Mg4YSc3Ir2 [No. 38], (010)-plane biaxial strain: -2.25% | HSE | mean density of states in a window of roughly ±0.2 eV centred on E_F 0.315 states/eV per atom | strain energy 4.922 meV/atom | half-trace of the in-plane stress tensor (compression negative) -1.740 GPa